DFT results

r2SCAN+rVV10 gives the thallium radium bromide TlRa2Br5 (space group #140) a mean atomic volume of 35.6 Å³ per atom.
r2SCAN meta-GGA predicts that the vanadium rhenium boride V2Re3B3 (space group #108) has a mean atomic volume of 10.8 Å³ per atom.